Simulation summary

Calculations on the reaction [CH3S]* + HfCp(NMe2)3 → NMe2* + [CH3S]Hf(C5H5)(NMe2)2 (HfCp(NMe2)3 = (cyclopentadienyl)tris(dimethylamido)hafnium) at a full inhibitor layer of methanethiol (bound by MeSH → CH3S* + ½ H2; 6.3 per nm²), less one molecule per cell, on clean Ru(0001) surface (A = 1.57 nm², P = 10 Pa) with transition-state theory on rev-vdW-DF2//r2SCAN+rVV10 (remark: not checked against measurements; an unconfirmed saddle; the separated products may be too high; with estimated vibrations) yield a log₁₀ of the net reaction rate per surface site (s⁻¹) at 150 °C, side reactions ignored of -27.0, a log₁₀ of the net reaction rate per surface site (s⁻¹) at 250 °C, side reactions ignored of -23.1 and a log₁₀ of the net reaction rate per surface site (s⁻¹) at 350 °C, side reactions ignored of -20.5. With r²SCAN, we obtain for rhombohedral NbLiO<sub>3</sub> in R3c, No. 161 (LiNbO<sub>3</sub> structure, under uniaxial tensile stress along [10-10]) an elastic modulus E in the small-strain limit of 176 GPa. Calculations on the Cu adatom on Al/Cu-terminated D513 Cu2Al3(11-20) (bulk-truncated surface) with r2SCAN + transition-state theory with r2SCAN vibrations (remark: this method missed its lab check on pure metals' adatoms; this ideal face wouldn't be stable in equilibrium; the path runs obliquely to this direction) yield a decimal logarithm of the defect diffusivity in cm²/s for surface migration across [001] at 300 °C of -16.4. With r2SCAN+rVV10, we obtain for monoclinic (P21/c) ZrO2 (clamped to the polar phase's (101) plane at +3% biaxial strain, in its own lowest orientation) (remark: not checked against measurements) an average clamped static dielectric constant of 20.2, a static permittivity normal to the film (at fixed strain, with its long axis at about 45° to the film's normal, its twofold axis in the film's plane and the normal within its obtuse angle) of 21.5, an ε<sub>∞</sub> (mean) of 5.01, a minimum principal value of the static relative permittivity tensor at fixed strain of 17.3, a second-largest principal static permittivity at constant strain of 20.5 and a largest principal static dielectric constant at fixed strain of 22.7. Calculations on rocksalt-structured Al<sub>0.67</sub>Sc<sub>0.33</sub>N with substitutional Lu at a cation fraction of 2.08% (no applied stress, one SQS realization with cell contents Al<sub>31</sub>Sc<sub>16</sub>LuN<sub>48</sub>) with r2SCAN+rVV10 (remark: not checked against measurements) yield an a of 4.231 Å. With PBEsol on r2SCAN geometries, we obtain for the γ-line for a rigid shift of 1/6[11-2] on the (111) plane of cubic GaAs in F-43m, No. 216 (glide set) (remark: not checked against measurements) an unstable SFE with out-of-plane relaxation only of 1292 mJ/m² and a γ-surface energy at the full slip vector, atoms relaxed only perpendicular to the slip plane of 48.0 mJ/m². Calculations on the reaction Al(C<sub>2</sub>H<sub>5</sub>)Br* → AlBr* + C<sub>2</sub>H<sub>5</sub>* on Al-terminated γ-TiAl(110) with r2SCAN+rVV10//rev-vdW-DF2 (remark: the same calculation in rev-vdW-DF2 missed its lab check; the slab's lower magnetic state isn't used; the top lies below the separated reactants or products) yield an activation barrier relative to the adsorbed reactant of 0.38 eV. Calculations on an O atom (bonded to 1 In and 2 Ga; 2.81 Å from the defect) at interstitial H (charge -1; as H on metal; nearest metals Ga at 1.6 Å, In at 2.5 Å, Ga at 3.0 Å, Ga at 3.2 Å and Ga at 3.5 Å) in amorphous In-Ga oxide (In:Ga = 1:5) with HSE06 on r2SCAN geometries (remark: such values missed their lab check; a learned potential made the glass; usually not the lowest form at this charge) yield a ¹⁷O quadrupolar coupling constant C_Q of 6.30 MHz. With PBE0-D3(BJ)//ωB97X-D3(BJ), we obtain for the silylation channel of the gas-phase Ni(CH<sub>2</sub>CHCH<sub>2</sub>)<sub>2</sub> + SiH<sub>4</sub> reaction leading to Ni(CH<sub>2</sub>CHCH<sub>2</sub>)(SiH<sub>3</sub>) + CH<sub>3</sub>CHCH<sub>2</sub> (remark: not checked against measurements; the saddle lies below the separated products) an activation enthalpy ΔH‡ at 298 K for the singlet pathway from isolated reactants of 53.7 kJ/mol. Calculations on P on N's site next to interstitial H in wurtzite GaN in P63mc (charge +1, Cs symmetry, local vibrational mode: the 6th highest of 6 found about its light atoms, mostly of atoms other than the defect's H, in a phonon gap) with r²SCAN (remark: its lab check passed, but had no case like this; the structure may be metastable in r2SCAN) yield a harmonic vibrational wavenumber of 399 1/cm and an ω<sub>harm</sub> (defect H → D) of 394 1/cm. Calculations on gaseous Te(OMe) (name: methoxotellurium) with B2GP-PLYP-D3(BJ)//ωB97X-D3(BJ) (remark: not checked against measurements) yield an ionisation energy (vertical) of 8.34 eV, a first adiabatic ionization energy of 8.24 eV, a vertical electron affinity of 1.64 eV, an adiabatic electron affinity E<sub>ea</sub> of 1.81 eV and a vertical detachment energy of the anion of 1.86 eV. Calculations on the gas-phase dissociation FeF → Fe + F with B2GP-PLYP-D3(BJ)//ωB97X-D3(BJ) (remark: not checked against measurements; a ground state's spin is unsure) yield a ΔE<sub>diss</sub>(0 K) of 4.59 eV. With HSE, we obtain for a Pt atom occupying a Si lattice site in alpha-quartz SiO<sub>2</sub> in P3<sub>2</sub>21, No. 154 (charge 0, spin 1, about C2 symmetry, nucleus: O with 1 Si at 1.63 Å and 1 Pt at 1.89 Å, 1.89 Å from the atom with the most spin, mean of 2 alike) a ¹⁷O HFC principal value A<sub>ii</sub> (lowest in magnitude) of 7.73 MHz, an intermediate-magnitude principal value of the ¹⁷O hyperfine tensor of 12.0 MHz, a principal component of A(¹⁷O) with the largest absolute value of -46.4 MHz and a core-polarisation term of the isotropic ¹⁷O HFCC of 16.0 MHz. Calculations on antisite disorder in Al4Ca in I4/mmm (long-range order parameter 0.00, where 1 is ordered and 0 random) with GGA-PBEsol (remark: the lattice partly rebuilt itself on relaxing; a cell changed shape, which a film might not allow) yield a r.m.s. atomic displacement √⟨u²⟩ relative to the lattice sites of 1.52 Å and a largest principal strain against the perfect crystal at equal volume (in any cell, uncertain by up to 2 points) of 29.9 %. With r2SCAN-D4//ωB97X-D3(BJ), we obtain for the gas-phase dissociative electron attachment e⁻ + Zn(OH)(acac) → Zn(acac) + OH⁻ (acac: acetylacetonato) (remark: not checked against measurements) a thermodynamic threshold energy at 0 K of 2.46 eV. With r²SCAN, we obtain for Y2C3 in I-43d a lattice constant a of 8.243 Å. In experiments on it, a = 8.226 Å (Pu2C3 type).